First-principles data

DFT (PBE) predicts that Au substituting for Zn (site 1 of 2) in 4H-ZnS in P63mc (1 in 16) has a substitution energy of 2.64 eV. PW91 predicts that the Fe$_2$Co$_3$ (001) surface in I4/mmm, tetragonal (7.1 Å film) has a work function of 3.68 eV. DFT (PBEsol) gives the PdAl$_2$ (311) surface in Fm-3m, cubic (7.1 Å film) a work function of 4.48 eV. DFT (PBE) predicts that Cs$_4$BaBr$_6$ in R-3c, rhombohedral has an energy of formation of -2.00 eV per atom. DFT (PBEsol) predicts that the (11-20) surface of TiTaCN in R3m (4.6 Å film) has a work function of 3.94 eV. r²SCAN+D3(BJ) predicts that 1T-titanium diselenide in P-3m1, trigonal has an energy of formation of -1.31 eV per atom. DFT (LDA) gives a sheet of PbZrS2F2 in P4mm (1 layer) (remark: doubtful) an electron affinity of 5.29 eV. revTPSS gives the Ga$_4$AlSb$_5$ (100) surface in Imm2, orthorhombic (6.5 Å film) (remark: doubtful: it includes the strain energy of another functional's geometry) a surface energy of 0.54 J/m². PBE+D4 predicts that the BaCd$_2$P$_2$ (10-11) surface in P-3m1, trigonal (3.4 Å film) has an electron affinity of 2.68 eV. PET-MAD-S 1.6 (machine-learned potential) gives Cs2K2Ag2SbBi in Pm a bulk modulus of 16 GPa. DFT (PBE) predicts that the Al$_6$As$_3$SbP$_2$ (010) surface in Cm, monoclinic (12.1 Å film) (remark: doubtful: it includes the strain energy of another functional's geometry) has a surface energy of 0.85 J/m². EAM (force field) predicts that NiAgAl$_2$ in C2/m, monoclinic (remark: doubtful: it relaxed to a cell whose proportions differ from the given one's by over 8%) has a shear modulus (Hill average) of 39.53 GPa, a Young's modulus (Hill average) of 106.8 GPa, a Poisson's ratio (Hill average) of 0.351, a longitudinal speed of sound in a polycrystal of 5.400 km/s, a transverse speed of sound in a polycrystal of 2.584 km/s and an elastic Debye temperature of 347.3 K. optB88-vdW gives an ultrathin sheet of WMo$_2$S$_3$Se$_3$ in Cm, monoclinic (2 layers) (remark: doubtful) an ionization potential of 5.57 eV. DFT (PBE) gives orthorhombic ruthenium diboride (remark: doubtful: it includes the strain energy of another functional's geometry) an energy of formation of -0.28 eV per atom. PBEsol+D3(BJ) predicts that SnGeBi4Te8 in Cm (remark: doubtful: it includes the strain energy of another functional's geometry) has an energy of formation of -0.21 eV per atom. DFT (PBE) predicts that the α-iron (001) surface (8.5 Å film) has a spin polarisation near the Fermi level of -42.74 % and a largest spin moment on one atom of 2.943 μB. DFT (PBE) predicts that the (110) surface of HfZrO4 in I41/a (5.4 Å film) has a mean distance to the nearest neighbour of 2.064 Å, a distance between the film's outermost nuclei of 4.785 Å and a shortest distance between two atoms of 1.953 Å. PET-MAD-S 1.6 (machine-learned potential) gives NbW$_2$ in I4/mmm, tetragonal a volume of 16.6 Å³ per atom. DFT (PBEsol) gives the baddeleyite-type titanium dioxide (001) surface (12.3 Å film) a mean distance to the nearest neighbour of 1.840 Å, a distance between the film's outermost nuclei of 11.95 Å and a shortest distance between two atoms of 1.779 Å. DFT (PBEsol) gives the (001) surface of rammelsbergite (nickel diarsenide) (8.9 Å film) a work function of 4.87 eV. DFT (PBE) predicts that AlGaN$_2$ in P-4m2, tetragonal has a calculated widest gap near the Fermi level of 2.766 eV and a calculated gap between filled and empty levels of 2.766 eV. DFT (PBEsol) gives the Ge$_3$Si$_2$C (010) surface in Cm, monoclinic (7.2 Å film) an ionization potential of 4.81 eV. DFT (r2SCAN) gives the GaAlAsSb (11-20) surface in R3m, rhombohedral (8.3 Å film) an ionization potential of 5.14 eV. DFT (LDA) predicts that the Zn$_2$SSe (11-20) surface in P3m1, trigonal (3.9 Å film) has an ionization potential of 6.16 eV.